First-principles data

* orthorhombic Zr₂SiGeTeSe in Pmm2: SG4 (remark: doubtful: it relaxed to a cell whose proportions differ from the given one's by over 8%) ΔH_mix relative to Zr₂Si₂TeSe (P4mm) and Zr₂Ge₂TeSe (P4mm) 4.331 meV per atom